First-principles data

Task: estimate the r²SCAN result for V3Se3S (P21/m).
Answer: compression modulus 49 GPa

Q: What does r²SCAN give for GaTi4Ge (P-6)?
A: The compression modulus is 129 GPa.

Q: What does GW (G0W0@r2SCAN) give for SnRbBr3 (Pnma) (start: r²SCAN)?
A: The calculated electronic band gap is 2.5 eV.

Task: estimate the learned potential, on a structure that it relaxed and DFT didn't result for AgMg3(0001) (P6_3/mmc).
Answer: Cl adsorption energy from a machine-learned potential (geometry optimized with that potential, not DFT) -2.08 eV, OH adsorption energy E_ads by machine-learned force field (MLFF-optimised geometry, not re-optimised with DFT) -1.98 eV and Cl adsorption energy minus OH adsorption energy from a machine-learned potential (geometry optimised with that potential, not DFT) -0.09 eV

Task: estimate the r2SCAN+rVV10 result for ZrHfSe4 (P2/m).
Answer: heat of formation -1.6 eV/atom

Q: What does r2SCAN+rVV10 give for ZnMgTlLiS4 (I-4)?
A: The compression modulus is 53 GPa.

Q: What does HSE give for Ga2Hg5Se8 (I-4m2)?
A: The average volume per atom is 28 Å^3/atom.

Q: What does r²SCAN give for Re2O7(10-2) (P2_1/m)?
A: The specific surface energy is 0.1 J m-2.